| Formula | Space group | Case | Functional | Remark | E − E(P-4m2 order, 44% unlike pairs) [meV per atom] |
|---|---|---|---|---|---|
| In3P2As | P-4m2 | P-4m2 order with 22% unlike pairs | SCAN+rVV10 | doubtful: it includes the strain energy of another functional's geometry | -0.593 |